1. layered hexagonal AlN (constrained planar) with 41.7% of the cations replaced by Sc in complete columns along the c axis, relaxed lattice, Al₂₈Sc₂₀N₄₈ simulation cell: HSE06 on r2SCAN+rVV10 geometries (remark: not checked against measurements) energy relative to the wurtzite phase 70.0 meV per formula unit
2. HfO₂/SiO₂ bilayer on (001)-oriented Si₀.₇₅Ge₀.₂₅ epitaxially strained to the Si lattice, O atom (bonded to 3 Hf at 1.97 to 2.27 Å; 3.6 Å into the amorphous HfO2 from the SiO2/HfO2 interface nearest the channel's lower face) in a stack: PBEsol ΔSCF on HSE06 geometries (remark: atoms' shifts narrowly missed their lab check; one small model of the interface; the alloy is an ordered stand-in; a final state kept from drawing electrons into an empty level; includes this model's interface dipole) core-level O 1s binding-energy shift (relative to the mean line inside the amorphous SiO2 on the channel's upper face) -1.28 eV, initial-state part of the O 1s shift (relative to the mean line inside the amorphous SiO2 on the channel's upper face) 0.02 eV, final-state (screening) part of the O 1s shift (relative to the mean line inside the amorphous SiO2 on the channel's upper face) -1.30 eV
3. baddeleyite-type hafnium oxide, Te dopant on an O site, O site, CN = 4 (Hf), d_avg = 2.20 Å, M = 1 μB (q = +5), 0 μB (q = +4), metastable at q = +5: DFT (r2SCAN) (remark: it has rearranged away from the named sites; one charge is never the lowest (negative U); an unsure charge correction; such values missed their lab check) emission width at 0 K (electron capture at charge +5) 0.49 eV
4. cubic W (tungsten) (Im3̄m), self-supporting film (orientation (110), thickness 0.67 nm), d = 3 ML, current parallel to [001], T = 300 K: PBEsol on rescaled r2SCAN geometries (remark: not checked against measurements) ballistic conductance per width (Fermi level shifted by -0.2 eV) 14.3 G₀/nm, ballistic conductance per width (Fermi level shifted by -0.1 eV) 13.5 G₀/nm, ballistic conductance per width (Fermi level shifted by +0.1 eV) 11.3 G₀/nm, ballistic conductance per width (Fermi level shifted by +0.2 eV) 11.1 G₀/nm
5. gaseous TiCl2Br, name: bromodichlorotitanium: ωB97M-V//ωB97X-D3(BJ) change in the cation's energy on relaxing from the neutral's geometry -0.28 eV, change in the anion's energy on relaxing from the neutral's geometry -0.44 eV
6. amorphous InGaZnO₄ quenched at 270 K/ps, O atom (bonded to 1 In, 1 Ga and 1 Zn at 1.88 to 2.11 Å), defect-free quenched configuration #7: HSE06 on r2SCAN geometries (remark: such values missed their lab check; a learned potential made the glass) quadrupole coupling C_Q of ¹⁷O 5.95 MHz
7. amorphous Si3N4 with 4.3 NH2 and 4.3 NH per nm², reaction CH3O3S* + H2O → MeSO3H + OH* at a full inhibitor layer of methanesulfonic acid (bound by MeSO3H + NH2* → CH3SO3* + NH3; 3.4 per nm²), 1.16 nm² cell, gas at 10 Pa: transition-state theory on rev-vdW-DF2//r2SCAN+rVV10 (remark: r2SCAN+rVV10 missed its lab check on layers' densities and losses; its edge-sharing tetrahedra may be unusually reactive; one patch of a glass that a learned potential made; the loss may only thin the layer; the slab has a lower form) log10 of the net rate per site in s⁻¹, ignoring competing reactions (150 °C) -13.5, log10 of the net rate per site in s⁻¹, ignoring competing reactions (250 °C) -10.8, log10 of the net rate per site in s⁻¹, ignoring competing reactions (350 °C) -8.9, log10 of the net rate per site in s⁻¹, ignoring competing reactions (450 °C) -7.6
8. gas-phase reaction Ru(PhEt)(chd) → Ru(chd) + PhEt, PhEt: ethylbenzene, chd: 1,3-cyclohexadiene: a collision-limit estimate on CCSD(T)//PBE0-D3(BJ) with Lindemann falloff (remark: not checked against measurements) log10 of an upper bound on the rate constant in s⁻¹ (300 °C, in 100 Pa of N2) -10.7
9. gaseous (1,3-cyclohexadiene)(methylcyclopentadienyl)iridium (Ir(MeCp)(chd)), C atom (bonded to 2 H and 2 C; one of 2 alike), isolated molecular species: HSE06 ΔSCF on r2SCAN+rVV10 geometries (remark: its lab check passed, but lacked some of these elements) core-level C 1s binding energy (from the vacuum level, calibrated to one measured line) 289.86 eV, core-level C 1s binding-energy shift (relative to C bonded to 4 H in gaseous CH4) -0.98 eV
10. dangling bond on a Si atom back-bonded to three O atoms near the interface between nitrided SiO₂ and Si(001), 5.8 Å into the amorphous SiO2 from interface 1, total charge 0, reaction: Si• + H2 → Si-H + H: hybrid DFT (HSE06) (remark: one path at one site in one model; this method missed its lab check) energy of the initial state relative to the neutral dangling bond alone and H2 in the gas 0.59 eV, energy of the transition state relative to the neutral dangling bond alone and H2 in the gas 0.97 eV, energy of the final state relative to the neutral dangling bond alone and H2 in the gas 0.76 eV, reaction energy from separated reactants to separated products 0.43 eV
11. N(CH3)3 adsorbed on Co(0001): optB88-vdW//rev-vdW-DF2 (remark: the same calculation in rev-vdW-DF2 missed its lab check on binding energies) harmonic free energy of adsorption at 10 Pa (200 °C) 0.18 eV, harmonic free energy of adsorption at 10 Pa (300 °C) 0.43 eV, harmonic free energy of adsorption at 10 Pa (400 °C) 0.68 eV
12. electron-attachment-induced cleavage of vapor-phase SbCl₅ into neutral SbCl₄ and the atomic chlorine anion: PBE0-D3(BJ)//ωB97X-D3(BJ) (remark: not checked against measurements) thermochemical threshold energy at 0 K -1.20 eV
13. ZnF₂(110) slab, reaction Zn* + NH3(g) → Zn(NH3)* at a top Zn atom (originally bonded to 5 F), simulation cell with a 1.65 nm² cross-section parallel to the surface: r2SCAN+rVV10 (remark: not checked against measurements) reaction energy of the ligand's uptake -1.64 eV
14. substitutional N on the O site in amorphous In-Zn-O (In:Zn = 5:1), on the site of a host O formerly bound to In (2.08 Å), In (2.13 Å), In (2.17 Å) and In (2.27 Å): HSE06 (relaxed in HSE06) (remark: a learned potential made the glass; not checked against measurements, and a related check on crystals missed; one site in one model) transition level below conduction band (+1/0) 0.42 eV, transition level below conduction band (0/-1) 0.77 eV, transition level above valence band (+1/-1) 1.23 eV, transition level above valence band (+1/0) 1.41 eV, transition level above valence band (0/-1) 1.05 eV
15. α-Al2O3 (R-3c), Ca on Al's site, net spin 1 μB at charge 0 and 0 μB at charge -1: HISS (remark: such values missed their lab check) emission width at 0 K (electron capture at charge 0) 0.92 eV
16. Ir(C₂H₄)_ads → Ir_ads + C₂H₄_ads on iridium (211): harmonic transition-state theory on RPBE//rev-vdW-DF2 log10 of the forward rate constant in s⁻¹ (200 °C) 3.5, log10 of the forward rate constant in s⁻¹ (300 °C) 5.0, log10 of the forward rate constant in s⁻¹ (400 °C) 6.1, log10 of the backward rate constant in s⁻¹ (300 °C, per site at unit coverages) 7.1
17. gas-phase dissociation P(NMe2)⁺ → P + NMe2⁺: ωB97M-V//ωB97X-D3(BJ) (remark: not checked against measurements; a ground state's spin is unsure; the ion is taken intact, though it has a lower isomer) dissociation energy at 0 K 4.94 eV
18. elementary step Mo(NH₃)Cl₂* → Mo(NH₂)Cl₂* + H* on β-Mo₂N(001) (Mo/N termination): rev-vdW-DF2 (remark: this method puts whole depositions too far uphill) reaction energy (each species adsorbed separately) -0.42 eV
19. gaseous Ge2H6, name: digermane: ωB97X-D3(BJ) Ge-H distance (center to ligand) 1.534 Å, Ge-Ge distance 2.403 Å, Ge-Ge-H angle (at the central atom) 110 degrees, H-Ge-H angle (at the central atom) 109 degrees
20. gaseous AsH2(OEt), name: ethoxyarsine: r2SCAN-D4//ωB97X-D3(BJ) (remark: not checked against measurements) vertical ionization energy 9.77 eV, adiabatic ionization energy 8.86 eV
21. a free-standing (112) film of 8 cation layers cut from tetragonal (P42/nmc) Hf0.5Zr0.5O2, indexed on a 3.6 × 3.6 × 5.2 Å cell, Hf and Zr in alternate planes, with 4 H2O taken up on each face per 37 Å² cell: r2SCAN+rVV10 (remark: not checked against measurements; it may have no barrier to the lower form; only metastable) surface stress along the cell's 5.06 Å edge (positive if tensile) 1.38 N/m, surface stress perpendicular to the cell's 5.06 Å edge (positive if tensile) 0.97 N/m, magnitude of the shear surface stress along the cell's 5.06 Å edge 0.00 N/m
22. SiOCH(CH2N(CH3)2)(CH3) adsorbed on Ni/Si-terminated NiSi(010) (axes b < a < c): rev-vdW-DF2 (remark: this method missed its lab check) formation energy (against CH4(g), NH3(g), H2O(g), SiH4(g) and H2(g)) 2.11 eV
23. rutile (110) TiO₂/SnO₂ SL, 3 and 1 cation planes in turn, stress-free, space group P1, the ideal rutile cell's axes a ≤ b: DFT (LDA) (remark: not checked against measurements; the rutile cell can't hold a distortion that may lower it; the cell is polar, so this may be a frozen ferroelectric's response; undoped rutile TiO2 comes out much too soft) ionic polarization from formal charges 5.7 μC/cm²
24. hydroxyl-covered wurtzite-type ZnO(0001) bearing 5.6 bridge-bonded OH groups per square nanometer, surface Zn atom (bonded to 3 O, and to N of the adsorbate; 1.1 Å below the adsorbate-free surface's top heavy atom) beside the adsorbed product of the step OH* + aniline → NHPh* + H2O, adsorbate coverage of 0.92 per nm²: HSE06 ΔSCF on r2SCAN+rVV10 geometries (remark: the slab has an unscreened polarization field; the slab's own field lowers the top's lines by roughly 0.2 eV against the substrate's; its calibration, in a metal, may not carry over; the product may have lower forms) core-level Zn 2p3/2 binding energy (from the vacuum level of the adsorbate-free surface, calibrated to one measured line) 1024.29 eV